LaAuIn5 in P4/mmm by HSE → V/N 25.7 A^3/atom
trigonal SrEu2Al6Ge6 in P-31m by GGA-PBEsol → density ρ 5.022 g/cm3, mean nearest-neighbour distance 2.639 angstrom, a 7.299 angstrom, unit cell dimension c 7.089 angstrom, average distance from the Sr site to its 6 nearest neighbors 3.079 angstrom
orthorhombic W3Mo4 in Fmm2, at 4 GPa by MACE-MPA-0 (machine-learned potential) → V/N 15.6 A^3/atom
InBiSe2 in C2/c by GGA-PBEsol → V/N 27.8 A^3/atom
Pb4SnSe3Te2 in I4mm, -2% biaxial strain in the (001) plane by GGA-PBEsol → strain energy per atom 11.10 meV atom⁻¹, direction-averaged in-plane stress σip (positive for tension) -3.061 GPa
tetragonal Ru5CoNi2 in I4/mmm, at 4 GPa by GGA-PBEsol → magnetic moment per atom 0.22 μB per atom
KNiO6I in P312, +2.4% uniaxial strain along [0001], other dimensions held by vdW-DF-C09 → strain energy per atom 1.373 meV atom⁻¹, σ (uniaxial, tension positive) 1.230 GPa
tetragonal FeNi6Ge in P4/mmm, +0.8% uniaxial strain along [001] by MACE-MPA-0 (machine-learned potential) → strain energy per atom 0.316 meV atom⁻¹, σ (uniaxial, tension positive) 1.123 GPa
tetragonal Ag2NiAu in P4/mmm, at 4.5 GPa by TPSS → Fermi-surface average of vF 4.773 10⁵ m/s
monoclinic Y6N5F in C2/m, -2% biaxial strain in the (001) plane by optB88-vdW → theoretical electronic band gap 0.00 eV
RuPdSi in P4/nmm by TPSS → density of states N(E) averaged over approximately EF ± 0.2 eV 0.973 states/eV per atom
orthorhombic Sc3Sb2Se in Immm by PET-OMAD-S (machine-learned potential) (remark: without LO-TO splitting) → maximum zone-center phonon frequency (no LO-TO splitting) 250 1/cm
orthorhombic HfZrMn3Ge4 in Fmm2 by r²SCAN → density of states N(E) averaged over approximately EF ± 0.2 eV 0.320 states/eV per atom, spin polarization P close to the Fermi level 20.82 %, maximum spin magnetic moment on a single atom 2.659 μ_B
orthorhombic TaNb2MoS8 in Pmm2, +1% uniaxial strain along [100] by HSE06+D3(BJ) → density of states N(E) averaged over approximately EF ± 0.4 eV 0.376 states/eV per atom
orthorhombic YNiSn2 in Cmcm by r²SCAN → V/N 21.9 A^3/atom
monoclinic C2N4O4S3 in C2/c, at 3 GPa by HSE06+D3(BJ) (remark: without LO-TO splitting) → maximum zone-center phonon frequency (no LO-TO splitting) 1649 1/cm
monoclinic Hf2CoSi2 in C2/m by TM (remark: doubtful: it includes the strain energy of another functional's geometry) → formation enthalpy -0.97 eV per atom
cubic XeF2 in Fm-3m by PET-MAD-S 1.6 (machine-learned potential) (remark: doubtful: it includes the strain energy of another functional's geometry) → energy per atom referenced to the I4/mmm structure 860.5 meV atom⁻¹
orthorhombic CuNi in Pmma by GGA-PBEsol → bulk modulus 199 GPa
V4W3 in I4/mmm by GGA-PBEsol → density of states N(E) averaged over approximately EF ± 0.2 eV 1.006 states/eV per atom
hexagonal Cr2InC in P6_3/mmc by PET-OMat-S (machine-learned potential) → frequency of the lowest Γ-point optical mode (negative values denote imaginary frequencies) 62.14 1/cm
orthorhombic Al2Se3 in Pna2_1, -0.8% uniaxial strain along [100] by PET-OMAD-S+D3(BJ) (machine-learned potential) → strain energy per atom 0.406 meV atom⁻¹, σ (uniaxial, tension positive) -0.759 GPa
NbCoNi in Cmcm by r²SCAN → V/N 12.8 A^3/atom
NiAs-type NbS, +3% uniaxial strain along [1-100] by HSE → theoretical electronic band gap 0.00 eV